First-principles data

rev-vdW-DF2 predicts that Ir(CH2CHCH2)3(ads) on O-precovered Ir(111) with an O areal density of 5.0 × 10^14 cm⁻² (cell cross-section 1.61 nm^2) has a shortest C–Ir bond length between adsorbate and surface of 2.15 Å, a shortest H–Ir bond length between adsorbate and surface of 1.98 Å, a maximum Ir-C bond length within the adsorbate of 2.19 Å, a maximum C-C bond length within the adsorbate of 1.48 Å and a length of the C–H bond in the adsorbed state of 1.17 Å.